First-principles data

Q: What does PET-MAD-S 1.6+D3(BJ) (machine-learned potential) give for BaLiAgGeSe4 [I-4] (+3% uniaxial strain along [001], other dimensions held)?
A: The strain energy is 3.153 meV/atom and the tension-positive uniaxial stress is 1.245 GPa.

Q: What does DFT-PBEsol give for Ga3AlN2As2 [P3m1]?
A: The cell volume per atom is 16 A^3/atom.

Task: estimate the DFT-PBEsol result for InNO3 [R3m] (remark: doubtful).
Answer: me* 1.73 m_e

Q: What does GW (G₀W₀@PBEsol) give for SiPBr [Ima2]?
A: The calculated minimum direct band gap is 2.252 eV.